DFT results

crystal	symmetry	case	theory	remark	result
LiAgPb2Cl6	R3	-	r2SCAN	-	unit-cell edge length a 7.088 angstrom; cell length c 18.27 angstrom
(001)-oriented YbAuIn$_{2}$ surface	Cmcm	7.5 Å slab	MS-PBEl	doubtful: it includes the strain energy of another functional's geometry	surface energy 1.0 J m-2
BaCaCu$_{2}$Si$_{2}$	P$\bar{3}$m1	neutral interstitial Ca, 24-atom host supercell, chemical potentials taken from the elemental phases	LDA	doubtful: it includes the strain energy of another functional's geometry	formation energy 1.7 eV
(11$\bar{2}$0)-oriented NbV$_{2}$C$_{2}$ surface	R$\bar{3}$m	9.0 Å slab	LDA	-	density of states N(E) averaged over approximately E$_{F}$ ± 0.2 eV 0.712 states/eV per atom